DFT results

* 4H-SiC (P63mc), S on C's site, 4H polytype, charge +1, spin 1/2, on the hexagonal site of C, about Cs symmetry, nucleus: Si with 4 C at 1.87 to 1.89 Å, 3.12 Å from the atom with the most spin, mean of 2 alike: r2SCAN on HSE06 geometries ∫(ρ↑ − ρ↓) dV over the atom's Voronoi cell 0.015 electrons
* o-hafnium oxide (Pca2₁), tungsten on the hafnium site, charge 0, spin 1, about C1 symmetry, nucleus: Hf with 7 O at 2.03 to 2.27 Å, 3.39 Å from the atom with the most spin: DD-PBE0 on HSE06 geometries (remark: the electron may be partly the host's own) ∫(ρ↑ − ρ↓) dV over the atom's Voronoi cell 0.005 electrons